tetragonal AlInS$_{4}$Zn [#82] was studied in DFT-HSE06, where its formation enthalpy equals -0.97 eV/atom.

orthorhombic GeY$_{2}$ [#62] was studied in r2SCAN+rVV10, where its formation enthalpy equals -0.78 eV/atom.

orthorhombic GeTe$_{3}$Zr [#62] was studied in r2SCAN+rVV10, where its formation enthalpy equals -0.62 eV/atom.

orthorhombic BaNb$_{6}$O$_{16}$ [#38] was studied in r2SCANh, where its formation enthalpy equals -2.97 eV/atom.

pilsenite (Bi$_{4}$Te$_{3}$) was studied in DFT (LDA), where its formation enthalpy equals -0.16 eV/atom.

hexagonal CaPd$_{6}$Sb$_{4}$ [#187] was studied in DFT-r2SCAN, where its formation enthalpy equals -0.57 eV/atom.

Within DFT-r2SCAN, MgS [F-43m] is found to have a formation enthalpy of -1.65 eV/atom. Experimentally, MgS (Fm-3m) has a formation enthalpy of -346 kJ/mol (298.15 K).

Within DFT-r2SCAN, monoclinic Ca$_{2}$Pd$_{2}$Sn [#15] is found to have a formation enthalpy of -0.82 eV/atom.

triclinic As$_{4}$Cd$_{3}$Cu$_{2}$O$_{16}$ [#1] was studied in r2SCAN+U, where its formation enthalpy equals -1.24 eV/atom.

Within DFT-r2SCAN, NdCu2Si2 [I4/mmm] is found to have a formation enthalpy of -0.63 eV/atom.

Within r2SCAN+D4, orthorhombic Sb$_{4}$Se$_{3}$ [#62] is found to have a formation enthalpy of -0.13 eV/atom.

MgCdSe2 [Pna21] was studied in HSEsol, where its formation enthalpy equals -1.07 eV/atom.